Simulation summary

## beta-Si3N4 [P63/m], interstitial Si, net spin 1 μB at charge -3 and 0 μB at charge -4, in a metastable form at charge -3
DD-r2SCAN results
remark: an unsure charge correction; such values missed their lab check
vertical photoluminescence energy for electron capture at charge -3: 0.24 eV
optical ionization energy (vertical) for electron detrapping from charge -4: 2.41 eV
E$_{em}$^vert (h⁺ capture, initial q = -4): 4.55 eV
vertical excitation energy from the VBM to the defect level, initial charge state -3: 6.72 eV

## wurtzite AlN with 33.3% Yb on the cation sublattice, relaxed lattice parameters and positions (zero stress), one Al$_{32}$Yb$_{16}$N$_{48}$ SQS, no configurational averaging
HSE06 results
remark: the same calculation in r2SCAN+rVV10 missed its lab check
ε$_{∞}$,⊥: 4.80
ε$_{∞}$ parallel to c: 4.96

## reaction MoH2Cp2* → MoHCp2* + H* on Mo(110) precovered with 11.4 NH per nm², surface cell area 1.75 nm²
harmonic transition-state theory on rev-vdW-DF2 results
remark: this method missed its lab check on clean surfaces' barriers; may be too fast, as any rise to the separated fragments isn't counted
log10(reaction probability per collision from the gas) at 300 °C, site blocking by the layer ignored: -12.8

## amorphous Ga-Zn oxide (Ga:Zn = 1:2), O atom (bonded to 2 Ga and 1 Zn at 1.85 to 2.01 Å), defect-free, quenched sample 2
LAK on r2SCAN geometries results
remark: such values missed their lab check; a learned potential made the glass
¹⁷O QCC (C_Q): 4.63 MHz